Formula, Theory, Remark, Grain boundary energy [J/m²]
Σ57 (871)[-111] symmetric tilt grain boundary in fcc Cu, DFT (PBEsol), the same calculation in r2SCAN missed its lab check; a lower structure may exist; may depend on the cell's size, 0.694